Computed values

monoclinic intermetallic Ag2Cu3NiSn2 [No. 6] (-2.4% (001) biaxial strain) was studied in PBE, where its d_max from Cu to its first coordination shell equals 3.205 Å and its strain perpendicular to the (001) plane equals 4.010 %.
Within r²SCAN, orthorhombic intermetallic TiNbCu4 [No. 38] is found to have a d_max from Cu to its first coordination shell of 2.902 Å.
monoclinic AgCuSnSe3 (silver copper tin selenide) [No. 8] (-0.75% [100] uniaxial strain) was studied in PBEsol, where its d_max from Cu to its first coordination shell equals 2.417 Å and its mean strain normal to the load axis equals 0.238 %.
Within PBEsol, monoclinic InCu7O4 (indium copper oxide) [No. 12] (+0.75% (001) biaxial strain) is found to have a d_max from Cu to its first coordination shell of 1.845 Å and a strain perpendicular to the (001) plane of -1.216 %.
orthorhombic intermetallic Au3CuSn4 [No. 51] was studied in PBEsol, where its d_max from Cu to its first coordination shell equals 2.730 Å.
Within PBEsol, CsCu2Br3 [Cmcm] (at 1 GPa) is found to have a d_max from Cu to its first coordination shell of 2.779 Å and a (V − V_0)/V_0 of -8.714 %.
Within PBE, orthorhombic intermetallic AuCuSn8 [No. 21] (-2.4% (100) biaxial strain) is found to have a d_max from Cu to its first coordination shell of 2.835 Å and a strain perpendicular to the (100) plane of 1.835 %.
monoclinic Cu6SbAsS8 [No. 6] (+1.2% (100) biaxial strain) was studied in PBE, where its d_max from Cu to its first coordination shell equals 2.352 Å and its strain perpendicular to the (100) plane equals -0.704 %.
Within LDA, orthorhombic intermetallic RuCuGa4 [No. 47] (+1.5% (001) biaxial strain) is found to have a d_max from Cu to its first coordination shell of 2.557 Å and a strain perpendicular to the (001) plane of -1.087 %.
orthorhombic intermetallic Cu2NiSn [No. 38] (+2% (001) biaxial strain) was studied in PBEsol, where its d_max from Cu to its first coordination shell equals 3.010 Å and its strain perpendicular to the (001) plane equals -2.060 %.
Within r²SCAN, orthorhombic intermetallic Cu6ZnBi [No. 25] (-1% (010) biaxial strain) is found to have a d_max from Cu to its first coordination shell of 3.328 Å and a strain perpendicular to the (010) plane of 1.935 %.
monoclinic Cu2Na2TeO6 [No. 12] (+1% [001] uniaxial strain) was studied in PBEsol, where its d_max from Cu to its first coordination shell equals 1.980 Å and its mean strain normal to the load axis equals -0.128 %.